DFT results

DFT (r2SCAN) run on Cu self-diffusion along the Σ27 (115)[1-10] symmetric tilt grain boundary in fcc Cu (remark: this method missed its lab check) finished: migration activation energy of Cu monovacancies along [1-10] = 0.36 eV, migration activation energy of Cu monovacancies along [55-2] = 0.67 eV, Cu SIA migration energy along [1-10] = 0.33 eV